formula & symmetry & functional & remark & result \\
\hline
AgPb2Cl5 & C2/c & r2SCAN+rVV10 & - & field gradient Vzz (Ag) -2.70 ×10²¹ V/m²; field gradient's asymmetry (Ag) 0.73; field gradient Vzz (Pb) 5.73 ×10²¹ V/m²; field gradient's asymmetry (Pb) 0.34 \\
Ca2 Sr2 Zn3 & R-3m, No. 166 & DFT-r2SCAN & metallic, and in good metals electrons carry most of the heat & bulk over shear modulus 1.59; longitudinal sound speed 3.55 km/s; transverse sound speed 2.07 km/s; mean sound speed 2.30 km/s; Debye temperature 219 K; minimum lattice thermal conductivity 0.44 W/(m K) \\
Ba2 In3 Pt4 Zn1 & P-4m2, No. 115 & DFT-r2SCAN & - & colour CIELAB (L*) 79; colour CIELAB (a*) 4; colour CIELAB (b*) 10; colour CIELAB (C*) 10 \\
Nb1 Rh5 Ti2 & Pbam, No. 55 & DFT-r2SCAN & - & interband ε2 (3 eV) 31; interband ε2 (5 eV) 11 \\